4H-SiC [P63mc], As on Si's site next to B on C's site, in its lowest form at each charge; DFT-HSE06 (remark: not checked against measurements); formation enthalpy change ΔH_f of the defect (q = +1, E_F = E_VBM) at -1.5% hydrostatic volumetric strain 141 meV; formation enthalpy change ΔH_f of the defect (q = +1, E_F = E_VBM) at +1.5% hydrostatic volumetric strain -139 meV; formation enthalpy change of the defect in charge state +1 with -2% equibiaxial strain in the (001) plane, Fermi energy at the valence-band edge 342 meV; formation enthalpy change of the defect in charge state +1 with +2% equibiaxial strain in the (001) plane, Fermi energy at the valence-band edge -183 meV; formation energy at -1% strain under [100] uniaxial stress relative to the unstrained crystal, charge state +1, energetically most favourable orientation, Fermi level at the valence band maximum 59 meV; formation energy at +1% strain under [100] uniaxial stress relative to the unstrained crystal, charge state +1, energetically most favourable orientation, Fermi level at the valence band maximum -65 meV
gas-phase ligand exchange Ta((CH3)3CN)(N(CH3)2)3 + Al(CH3)3 → Ta((CH3)3CN)(N(CH3)2)2(CH3) + Al(N(CH3)2)(CH3)2; transition-state theory with Eckart tunneling on r2SCAN-D4//ωB97X-D3(BJ) (remark: not checked against measurements; overstated, as the saddle lies below the reactants; the pair may be trapped as a complex); log10 of the bimolecular rate constant in cm³/(molecule·s) at 100 °C (high-pressure limit) -15.6; log10 of the bimolecular rate constant in cm³/(molecule·s) at 200 °C (high-pressure limit) -15.9; log10 of the bimolecular rate constant in cm³/(molecule·s) at 300 °C (high-pressure limit) -16.1; log10 of the bimolecular rate constant in cm³/(molecule·s) at 400 °C (high-pressure limit) -16.1
Al₃O₃N with an amorphous structure, reaction Al-O + H2 → Al-H + H-O of one molecule with one Al-O bond, O bound to 3 Al is displaced from Al with 2 O and 2 N ligands, at a single representative 1.79 Å bond forming Al–O–Al angles of 119° and 139°; r2SCAN on r2SCAN+rVV10 geometries (remark: the same calculation in r2SCAN+rVV10 missed its lab check on reaction energies; a learned potential made the glass; other bonds change too; the search is unsure in glasses with a metal; the attacked bond doesn't fully break); energy change on reaction, starting from the free gas and the gas-free glass (negative when favoured) 2.35 eV
a-InGaZnO (In:Ga:Zn = 2:1:2), Zn atom (bonded to 4 O; to 5 O without the defect; 3.11 Å from the defect) at interstitial H (charge -1; as a hydroxyl; nearest metals Ga at 2.3 Å, Zn at 2.4 Å, In at 2.9 Å, Zn at 3.1 Å and In at 3.3 Å); DFT-r2SCAN (remark: such values missed their lab check; a learned potential made the glass; the structure isn't a minimum in HSE06; metals trap two of the electrons, and in HSE06 such forms are almost never as stable as charge +1; includes a lasting rearrangement of the glass); C_Q (e²qQ/h) of ⁶⁷Zn 21.0 MHz; EFG asymmetry parameter η 0.65
atomic Pt adsorbed on Si-terminated PtSi(011) (axes b < a < c) precovered with 12.7 Pt per nm², simulation cell of 1.58 nm² in the surface plane; rev-vdW-DF2 (remark: the surface itself rearranges; the layer rearranges into a lower form than its reference; the layer has a lower arrangement that the search missed; the layer is metastable); closest Pt(ads)–Si(surf) contact 2.37 Å; shortest Pt(adsorbate)–Pt(surface) bond length 2.62 Å
wurtzite AlN, Pt-on-Al substitution (Pt_Al), net charge: +1, number of unpaired electrons: 2; DFT-r2SCAN; Pt displacement from the ideal lattice site 0.15 Å
O vacancy in amorphous In-Ga-Sn-Zn oxide (In:Ga:Sn:Zn = 2:1:1:2), averaged over sites; DFT-HSE06 (remark: a learned potential made the glass; not checked against measurements); smallest single-jump barrier for the vacancy to move, charge +2 0.59 eV
MgO (magnesium oxide) [Fm-3m, cubic], C-on-O substitution (C_O), net magnetization 1 μB (q = +3), 2 μB (q = +2), metastable geometry for q = +3; DFT-r2SCAN (remark: it has rearranged away from the named sites; one charge is never the lowest (negative U); from an extrapolated curve; such values missed their lab check); E(q = +3, R_eq of q = +2) − E(q = +3, R_eq of q = +3) 1.58 eV
TiSi₂ (titanium silicide) [Cmcm, orthorhombic], vanadium-on-Si substitution, most favorable crystallographically distinct site; RPBE on r2SCAN geometries (remark: not checked against measurements); solution energy of V relative to bulk V and bulk Si 0.54 eV
a bilayer of HfSSe (S-Hf-Se from the bottom) on GaSe with its upper layer shifted 1/6 of the cell's long diagonal from AbbA AcB stacking, sites lettered from the bottom, anions in capitals, strained to a common lattice, AbbA BaC is at 1/3; r2SCAN+rVV10 (remark: not checked against measurements); stacking energy relative to AbbA BaC 36.22 meV per unit cell; interlayer spacing d (between the facing atomic planes) 3.522 Å; change in electrostatic potential from the bottom vacuum to the top vacuum -122.2 mV
perovskite-type BaTiO₃/BaSnO₃ superlattice with (110) interfaces, 3 and 1 cation planes in turn, stress-free, space group Pmm2; DD-PBE0 on r2SCAN+rVV10 geometries (remark: not checked against measurements); computed band-gap energy 3.93 eV
Mo₂N (molybdenum nitride) [I4₁/amd, tetragonal], freestanding 0.85 nm (100) film, 4-monolayer film, J ∥ [010], 300 K; PBEsol + non-self-consistent spin-orbit coupling on rescaled r2SCAN geometries (remark: not checked against measurements); ballistic-limit G/W (chemical potential shift Δμ = -0.2 eV) 8.16 G₀/nm; ballistic-limit G/W (chemical potential shift Δμ = -0.1 eV) 6.31 G₀/nm; ballistic-limit G/W (chemical potential shift Δμ = +0.1 eV) 6.34 G₀/nm; ballistic-limit G/W (chemical potential shift Δμ = +0.2 eV) 7.10 G₀/nm
SiH3SiHSiH3 adsorbed on Si-terminated tetragonal WSi2(112) precovered with 18.5 W per nm², 1.24 nm² cell; optB88-vdW//rev-vdW-DF2 (remark: the same calculation in rev-vdW-DF2 missed its lab check on clean surfaces; an adsorbate has partly split; an adsorbed state may be short-lived; the layer is metastable); formation energy relative to SiH₄(g) and H₂(g) -5.11 eV; change in adsorbate binding energy from the clean surface (positive = weakened, negative = strengthened) -3.95 eV
α-quartz SiO₂ [P3₂21, trigonal], O–Zr complex (Oᵢ–Zr_Si), charge -1, spin 1/2, about C1 symmetry, nucleus: O with 1 Si at 1.68 Å and 1 Zr at 2.05 Å, part of the defect, 2.04 Å from the atom with the most spin; DFT-HSE06; principal component of A(¹⁷O) with the smallest absolute value 48.1 MHz; ¹⁷O A-tensor eigenvalue of intermediate magnitude 49.6 MHz; largest-magnitude principal value of the ¹⁷O hyperfine tensor -170 MHz; core-polarization contribution to the ¹⁷O isotropic hyperfine coupling constant 63.1 MHz
dissociation of surface-bound SiCl₃OC(CH₃)(CHC(CH₃)(O)) into surface-bound acetylacetonate (acac) and SiCl₃ on Sc/Si-terminated ScSi(010) (axes c < a < b), acac: acetylacetonate; harmonic transition-state theory on RPBE//rev-vdW-DF2 (remark: a lower, chelated state may have been missed; the path may rise further; it probably has a faster way to split; only an estimate, as no saddle converged); base-10 logarithm of the forward reaction rate constant in s⁻¹ at 200 °C 11.0; base-10 logarithm of the forward reaction rate constant in s⁻¹ at 300 °C 11.2; base-10 logarithm of the forward reaction rate constant in s⁻¹ at 400 °C 11.4
anatase TiO₂ [I4₁/amd, tetragonal], H–Mg complex (Hᵢ–Mg_Ti), charge 0, spin 1/2, about Cs symmetry, nucleus: O with 3 Ti at 1.91 to 2.00 Å, 2.7 Å from the atom with the most spin, mean of 2 alike; DFT-HSE06 (remark: this charge is never the stable one); a_iso(¹⁷O) -9.33 MHz; anisotropic part b of the ¹⁷O hyperfine interaction (A∥ = a_iso + 2b) -6.34 MHz; oxygen-17 quadrupole coupling constant (QCC) -1.17 MHz; EFG asymmetry parameter η 0.76; N↑ − N↓ in the atom's Voronoi cell 0.036 electrons; PAW-sphere s spin population of the atom 0.001 electrons
Na segregated at the Σ5 (310)[001] symmetric tilt grain boundary in fcc Cu, most favorable segregation site, 1 solute per 0.81 nm²; DFT-r2SCAN; shortest Na–Cu interatomic distance involving the solute 2.72 Å; net atomic charge of the Na solute (Bader) 0.77 e; sodium solute atomic volume from Voronoi analysis 15.4 Å3
hydroxylated wurtzite ZnO(0001), with 5.6 bridging OH per nm², reaction O-Sn(iPr)(NMe2)2* + H2O → O-Sn(iPr)(NMe2)(OH)* + HNMe2 (co-reactant's ligand exchange; following O-H* + Sn(iPr)(NMe2)3 → O-Sn(iPr)(NMe2)2* + HNMe2; the grafted Sn is bonded to one O and one OH of the surface), 1.08 nm² cell; transition-state theory on HSE06-D3(BJ)//r2SCAN+rVV10 (remark: r2SCAN+rVV10 missed its lab check on barriers; a higher saddle may lie on the way; a lower path may exist; the barrier may be largely the molecule's release from another site; the polar slab has an unscreened field); log10 of the reaction rate per free site in s⁻¹ from the gas at 1 Torr and 300 °C 1.5; log10 of the reaction rate per free site in s⁻¹ from the gas at 1 Torr and 400 °C 1.6; log10 of the rate coefficient in s⁻¹ for crossing the barrier out of the adsorbed state at 100 °C -2.0; log10 of the rate coefficient in s⁻¹ for crossing the barrier out of the adsorbed state at 200 °C 1.3; log10 of the rate coefficient in s⁻¹ for crossing the barrier out of the adsorbed state at 300 °C 3.4; log10 of the rate coefficient in s⁻¹ for crossing the barrier out of the adsorbed state at 400 °C 5.0
Al(CH3CH(CH2)CH3)2Cl adsorbed on Al/Cu-terminated η2-CuAl(001) (axes b < c < a); detailed balance with unit sticking on r2SCAN+rVV10//rev-vdW-DF2 (remark: the same calculation in rev-vdW-DF2 missed its lab check on binding energies); log10(k_d/s⁻¹) for desorption at 200 °C -3.1; log10(k_d/s⁻¹) for desorption at 300 °C 0.7; log10(k_d/s⁻¹) for desorption at 400 °C 3.3
Si₂CN₄ [Aea2, orthorhombic], Ag-on-Si substitution (Ag_Si); DFT-HSE06; max. stable charge state q 2 e; lowest thermodynamically stable charge state -3 e
rutile SnO₂, Ta–Al complex (Ta_Sn–Al_Sn), charge +1, spin 1/2, about Cs symmetry, nucleus: Sn with 6 O at 2.05 to 2.10 Å, 4.64 Å from the atom with the most spin, mean of 2 alike; PBEsol on HSE06 geometries (remark: the isotropic part lacks core polarization); isotropic component of the tin-119 hyperfine tensor 44.1 MHz; A_dip(¹¹⁹Sn) (A∥ = A_iso + 2A_dip) -0.33 MHz
the reaction Ru(CH3)(CO)2* → Ru(CO)2* + CH3* on Ru(0001); harmonic transition-state theory on r2SCAN+rVV10//rev-vdW-DF2 (remark: the same calculation in rev-vdW-DF2 missed its lab check on barriers; a ligand is bound by another atom than usual); base-10 logarithm of the forward reaction rate constant in s⁻¹ at 200 °C 8.9; base-10 logarithm of the forward reaction rate constant in s⁻¹ at 300 °C 9.4; base-10 logarithm of the forward reaction rate constant in s⁻¹ at 400 °C 9.7; log10(k_rev/s⁻¹) at 300 °C, per site at unit coverages 5.9
clean Ta(110), ordered monolayer of the phosphonic acid C12H11O3P (R-PO(OH)2 → RPO3H* + ½ H2, R = biphenyl-4-yl), 5.21 × 10¹⁴ molecules/cm², 2 per cell; rev-vdW-DF2 (remark: this kind of calculation missed its lab check; such changes were mostly too negative; a proton has passed between the heads, so the equation gives their average form); work-function modification Δϕ due to the coating -2.77 eV
gallium on the aluminum site near the Al₂O₃/GaN(0001) interface, Al₂O₃/GaN interface #1 (Ga-polar, (0001)), 4.8 Å on the amorphous Al₂O₃ side, bonded to 4 O; TASK (remark: one site in one model; a metastable level in HSE06; the same calculation in HSE06 missed its lab check); -1/-2 trap level above the GaN valence band edge 2.95 eV
indium gallium oxide (amorphous, 2 In per 1 Ga), O atom (neighbours In at 2.17 Å (which has 5 O), In at 2.18 Å (6 O), In at 2.18 Å (5 O), In at 2.29 Å (6 O)), pristine, quenched model 7; HSE06 ΔSCF on r2SCAN geometries (remark: not checked against measurements; a learned potential made the glass); XPS chemical shift ΔE_b of the O 1s level relative to its mean in the defect-free film 0.26 eV
the reaction AlCpI2* → AlI2* + (Cp)* on Al-terminated D023-ZrAl3(110); RPBE//rev-vdW-DF2; E_TS − E_IS, with the adsorbed reactant as initial state 0.42 eV; transition-state energy referenced to the vapour-phase reactant -0.67 eV
reaction IrCl(CO)3* → Ir(CO)3* + Cl* on Si-terminated IrSi(011) (axes b < a < c) precovered with 7.6 Cl per nm², simulation cell of 1.57 nm² in the surface plane; harmonic transition-state theory on RPBE//rev-vdW-DF2 (remark: a bond is so stretched that an adsorbate may be little more than its pieces; the layer rearranges into a higher form than its reference, and a lower one may exist; an adsorbed state may be short-lived; it may split as it lands; the barrier may be far too high, as the path may not begin at the reactant's lowest pose; may be too fast, as any rise to the separated fragments isn't counted; the reactant is unbound in this method, so this means little); base-10 logarithm of the forward reaction rate constant in s⁻¹ at 200 °C 2.1; base-10 logarithm of the forward reaction rate constant in s⁻¹ at 300 °C 3.9; base-10 logarithm of the forward reaction rate constant in s⁻¹ at 400 °C 5.2
amorphous In-Zn oxide (In:Zn = 1:5), O atom (bonded to 1 In and 3 Zn; 3.07 Å from the defect) at an O vacancy (charge 0; the missing O was bonded to 2 In and 2 Zn; nearest metals In at 1.7 Å, Zn at 1.9 Å, Zn at 2.1 Å, In at 2.9 Å and Zn at 3.2 Å); DFT-r2SCAN (remark: such values missed their lab check; a learned potential made the glass; it may ionize in a larger cell); ¹⁷O quadrupolar coupling constant C_Q -1.60 MHz; EFG asymmetry parameter η 0.75
non-ferroelectric orthorhombic HfO₂ with Pbcn symmetry, on a (101) polar-phase template at +3% epitaxial strain, each phase in its own minimum-energy orientation; HSE06 on r2SCAN+rVV10 geometries (remark: not checked against measurements); computed band-gap energy 6.64 eV
substitutional Si on Ta sites at the (11-21) twin boundary of WC-type TaN, areal solute density 1/0.66 nm⁻²; DFT-PBEsol (remark: not checked against measurements); minimum segregation energy over all sites, relative to a substitutional site in bulk TaN (negative if bound) -2.55 eV
HfZrO₄ (hafnium zirconium oxide) [Pc, monoclinic], W–Si complex (W_Hf–Si_Hf), ferroelectric orthorhombic phase with alternating (001) planes of Hf and Zr, q = +2; DFT-r2SCAN; net Bader charge of one oxygen atom located 2.9 Å from the center of the defect, for the higher-valued of 2 kinds of site there -1.29 e; mean Bader charge on 2 O atoms at 3.2 Å from the defect centre -1.25 e; Bader atomic charge at a single O site (distance to defect centre: 3.4 Å) -1.28 e; Bader atomic charge at a single O site (distance to defect centre: 3.6 Å) -1.47 e; Bader atomic charge at a single O site (distance to defect centre: 3.8 Å) -1.18 e; Bader atomic charge at a single O site (distance to defect centre: 4.2 Å) -1.30 e
metathesis reaction PtHCl(CO)₂ + BH₃ → PtH₂(CO)₂ + BH₂Cl in the gas phase; ωB97X-D3(BJ); entropy of reaction at 298 K and 1 bar 11.3 J/(mol K); ΔZPE_rxn 1.5 kJ mol⁻¹